{"formula": "GaAs", "sg": "No. 216", "case": "As-site C at the (111) ISF, net charge -1 e", "xc": "HSE06 on r²SCAN geometries (VASP)", "remark": "not checked against measurements; uncertain by about 0.005 eV from the potential step across the fault", "segregation energy (on the site nearest the fault plane, negative if bound, from the side of the polar fault on which the guest's energy is lower) [eV]": 0.052, "segregation energy (on the lowest site near the fault, negative if bound, from the side of the polar fault on which the guest's energy is lower) [eV]": 0.012}
{"formula": "GaP", "sg": "No. 216", "case": "substitutional As on the Ga sublattice at an anti-phase boundary on (110), after in-plane rigid-body translation from the ideal configuration, in the 0 charge state", "xc": "HSE06 on r²SCAN geometries (VASP)", "remark": "not checked against measurements; the reference site may not be converged", "segregation energy (on the site nearest the fault plane, negative if bound) [eV]": -0.592}
{"formula": "W", "sg": "Im-3m", "case": "V on W's site at the coherent twin boundary on (112)", "xc": "RPBE on r²SCAN geometries", "remark": "not checked against measurements", "segregation energy (on the site nearest the fault plane, negative if bound) [eV]": 0.159, "segregation energy (on the lowest site near the fault, negative if bound) [eV]": 0.085}
{"formula": "SiC", "sg": "No. 186", "case": "Ge_Si at a single Shockley stacking fault (1SSF) of type (3,1) on (0001), 4H polytype, Zhdanov symbol read towards the Si-terminated face, charge state q = 0", "xc": "PBEsol on rescaled r²SCAN geometries (VASP)", "remark": "not checked against measurements", "segregation energy (on the site nearest the fault plane, negative if bound, from the bulk's hexagonal site) [eV]": 0.019, "segregation energy (on the lowest site near the fault, negative if bound, from the bulk's hexagonal site) [eV]": 0.000}
{"formula": "Cu", "sg": "No. 225", "case": "He_i at the (111) ESF", "xc": "r2SCAN", "remark": "not checked against measurements", "segregation energy (on the lowest site in the fault, negative if bound) [eV]": -0.055}
{"formula": "RuAl", "sg": "Pm-3m", "case": "Ga on Al's site at the top of the slip by [001] on (110)", "xc": "PBEsol on r²SCAN geometries", "remark": "not checked against measurements; the straight path's top, though a path that relaxes sideways is lower", "segregation energy (on the site nearest the fault plane, negative if bound) [eV]": -0.127}
{"formula": "IrAl", "sg": "No. 221", "case": "substitutional Hf on the Al sublattice at an anti-phase boundary on (110), 1/2[1-11] translation, with the structure then moved off ideal parallel to the fault plane", "xc": "r2SCAN", "remark": "not checked against measurements", "segregation energy (on the site nearest the fault plane, negative if bound) [eV]": -0.663}
{"formula": "Rh", "sg": "No. 225", "case": "Pt substituting for Rh at the (111) coherent twin boundary", "xc": "PBEsol on r²SCAN geometries", "remark": "not checked against measurements", "segregation energy (on the site nearest the fault plane, negative if bound) [eV]": 0.023, "segregation energy (on the lowest site near the fault, negative if bound) [eV]": 0.013}
{"formula": "GaN", "sg": "No. 186", "case": "interstitial lithium at an IDB*-type inversion domain boundary on the (10-10) plane, net charge +1 e", "xc": "HSE06 on r²SCAN geometries", "remark": "not checked against measurements", "segregation energy (on the lowest site in the fault, negative if bound) [eV]": -0.349}
{"formula": "AlN", "sg": "No. 186", "case": "Zn_Al at the PSF on the (11-20) plane, 1/2[1-101] translation, in the -1 charge state", "xc": "HSE06 on r²SCAN geometries", "remark": "not checked against measurements", "segregation energy (on the site nearest the fault plane, negative if bound) [eV]": -0.255}
{"formula": "WSi2", "sg": "No. 139", "case": "C replacing Si at a stacking fault with (110) fault plane, R = 1/4[1-11]", "xc": "PBEsol on r²SCAN geometries", "remark": "not checked against measurements; a lower structure may be missing", "segregation energy (on the site nearest the fault plane, negative if bound) [eV]": 0.055, "segregation energy (on the lowest site near the fault, negative if bound) [eV]": -0.092}
{"formula": "one B atom replacing one Si atom 4.5 Å under the Si-terminated (111) face of CoSi2", "xc": "r²SCAN+rVV10 on rescaled rev-vdW-DF2 geometries", "remark": "the same calculation in rev-vdW-DF2 missed its lab check on pure metals; the thin clean slab is slightly more stable with its upper planes slid; a whole plane shifted sideways, so it may depend on the slab's size; reference state: a whole plane shifted sideways, so it may depend on the slab's size", "segregation energy (from the like site 6.1 Å deep, negative if this site is favored) [eV]": -0.05}
{"formula": "P_Ir defect 0.8 Å beneath the Si-terminated (011) surface of IrSi", "case": "c > a > b cell setting, P does not stay on the site when relaxed", "xc": "r²SCAN+rVV10 on rescaled rev-vdW-DF2 geometries", "remark": "the same calculation in rev-vdW-DF2 missed its lab check on pure metals; metastable, as the impurity lies lower away from the site; reference state: a whole plane shifted sideways, so it may depend on the slab's size", "segregation energy (from the like site 3.5 Å deep, negative if this site is favored) [eV]": -0.89}
{"formula": "Ru", "sg": "No. 194", "case": "Sc substituting for Ru at the unstable stacking fault for 1/3[-12-10] slip on (10-10)", "xc": "r2SCAN", "remark": "not checked against measurements; the reference site may not be converged", "segregation energy (on the site nearest the fault plane, negative if bound) [eV]": -0.877}
{"formula": "Ru in place of one Si atom 0.6 Å below the Co/Si-terminated CoSi(100) surface", "xc": "BEEF-vdW on rescaled rev-vdW-DF2 geometries", "remark": "the same calculation in rev-vdW-DF2 missed its lab check on pure metals", "segregation energy (from the like site 4.4 Å deep, negative if this site is favored) [eV]": -0.71}
{"formula": "CdS", "sg": "No. 186", "case": "substitutional Sc solute on the Cd site at the (0001) deformation fault (I2), net charge +1 e", "xc": "PBEsol on r²SCAN geometries", "remark": "not checked against measurements", "segregation energy (on the site nearest the fault plane, negative if bound, from the side of the polar fault on which the guest's energy is lower) [eV]": 0.069, "segregation energy (on the lowest site near the fault, negative if bound, from the side of the polar fault on which the guest's energy is lower) [eV]": 0.026}